Computed values

Calculations on an aluminum vacancy adjacent to interstitial hydrogen (V_Al–H_i) in zinc-blende AlAs [F-43m] (trigonal C_3v center, charge q = 0) with r²SCAN (remark: the ground state's spin is unsure) yield a bond length H-As (at the defect, 64-site cell, one k-point) of 1.512 Å and a net spin moment of 2 μB.